When a Zn atom (bonded to 4 O; 3.36 Å from the defect) at an O vacancy (charge +2; the missing O was bonded to 4 Zn; nearest metals Zn at 2.0 Å, Zn at 2.1 Å, Zn at 2.2 Å, Zn at 2.8 Å and Zn at 3.3 Å) in amorphous 1:1:4 indium-gallium-zinc oxide is calculated with LAK on r²SCAN geometries (remark: such values missed their lab check; a learned potential made the glass), the ⁶⁷Zn NQCC (C_Q) is 16.5 MHz.

We ran r²SCAN on a Zn atom (bonded to 3 O and 1 H; to 4 O without the defect; 1.68 Å from the defect) at interstitial H (charge -1; as H on metal; nearest metals Zn at 1.6 Å, Zn at 1.7 Å, Ga at 3.7 Å, In at 3.8 Å and Zn at 3.9 Å) in amorphous InGaZnO4 of low density (4.75 g/cm³) (remark: such values missed their lab check; a learned potential made the glass; usually not the lowest form at this charge; includes a lasting rearrangement of the glass) and found that its ⁶⁷Zn NQCC (C_Q) is 12.7 MHz and its quadrupolar asymmetry is 0.44.

We ran LAK on r²SCAN geometries on a Zn atom (bonded to 4 O; 2.91 Å from the defect) at interstitial H (charge +1; as a hydroxyl; nearest metals Zn at 2.4 Å, In at 2.5 Å, In at 2.8 Å, Ga at 2.9 Å and Zn at 2.9 Å) in amorphous 1:3:2 indium-gallium-zinc oxide (remark: such values missed their lab check; a learned potential made the glass) and found that its ⁶⁷Zn NQCC (C_Q) is 19.2 MHz.

When a Zn atom (bonded to 5 O at 2.02 to 2.28 Å) in amorphous InZnO_x (In/Zn = 1/5) (defect-free, melt-quenched sample 2) is calculated with r²SCAN with semicore states (remark: such values missed their lab check; a learned potential made the glass), the ⁶⁷Zn NQCC (C_Q) is 17.7 MHz.

When a Zn atom (bonded to 4 O; 3.20 Å from the defect) at an O vacancy holding one H (charge +1; as H on metal; the missing O was bonded to 4 Zn; nearest metals Zn at 1.8 Å, Zn at 2.0 Å, Zn at 2.5 Å, Zn at 3.0 Å and Ga at 3.0 Å) in amorphous GaZnO_x (Ga/Zn = 1/2) is calculated with HSE06 on r²SCAN geometries (remark: such values missed their lab check; a learned potential made the glass), the ⁶⁷Zn NQCC (C_Q) is 25.5 MHz.

When a Zn atom (bonded to 4 O; 3.44 Å from the defect) at interstitial H (charge +1; as a hydroxyl; nearest metals Zn at 2.4 Å, Zn at 2.6 Å, Zn at 2.6 Å, Zn at 3.0 Å and Ga at 3.0 Å) in amorphous GaZnO_x (Ga/Zn = 1/5) is calculated with HSE06 on r²SCAN geometries (remark: such values missed their lab check; a learned potential made the glass), the ⁶⁷Zn NQCC (C_Q) is 25.9 MHz.

When a Zn atom (bonded to 4 O at 1.97 to 2.04 Å) in amorphous In-Ga-Zn oxide (In:Ga:Zn = 1:3:6) (defect-free, quenched sample 3) is calculated with LAK on r²SCAN geometries (remark: such values missed their lab check; a learned potential made the glass), the ⁶⁷Zn NQCC (C_Q) is 18.6 MHz.

When a Zn atom (bonded to 4 O at 1.95 to 2.04 Å) in amorphous 3:1:1 indium-gallium-zinc oxide (defect-free, melt-quenched sample 4) is calculated with r²SCAN (remark: such values missed their lab check; a learned potential made the glass), the ⁶⁷Zn NQCC (C_Q) is -14.3 MHz and the quadrupolar asymmetry is 0.27.

When a Zn atom (bonded to 4 O; 3.32 Å from the defect) at an O vacancy (charge 0; the missing O was bonded to 3 In; nearest metals In at 1.8 Å, In at 1.9 Å, In at 2.7 Å, Zn at 3.0 Å and Zn at 3.3 Å) in amorphous InZnO_x (In/Zn = 1/1) is calculated with LAK on r²SCAN geometries (remark: such values missed their lab check; a learned potential made the glass), the ⁶⁷Zn NQCC (C_Q) is 17.5 MHz.

We ran LAK on r²SCAN geometries on a Zn atom (bonded to 4 O; 3.54 Å from the defect) at an O vacancy holding one H (charge +1; as H on metal; the missing O was bonded to 3 In; nearest metals In at 2.1 Å, In at 2.1 Å, In at 2.6 Å, In at 3.3 Å and Zn at 3.5 Å) in amorphous 2:1:2 indium-gallium-zinc oxide (remark: such values missed their lab check; a learned potential made the glass) and found that its ⁶⁷Zn NQCC (C_Q) is 16.3 MHz.

When a Zn atom (bonded to 5 O at 1.97 to 2.22 Å) in amorphous InZnO_x (In/Zn = 1/3) (defect-free, melt-quenched sample 2) is calculated with HSE06 on r²SCAN geometries (remark: such values missed their lab check; a learned potential made the glass), the ⁶⁷Zn NQCC (C_Q) is 20.9 MHz.

When a Zn atom (bonded to 4 O; 3.92 Å from the defect) at an O vacancy (charge 0; the missing O was bonded to 2 In and 2 Zn; nearest metals Zn at 1.7 Å, In at 1.8 Å, In at 2.5 Å, Zn at 2.6 Å and Zn at 3.5 Å) in amorphous 1:1:2 indium-gallium-zinc oxide is calculated with r²SCAN (remark: such values missed their lab check; a learned potential made the glass), the ⁶⁷Zn NQCC (C_Q) is 20.3 MHz and the quadrupolar asymmetry is 0.13.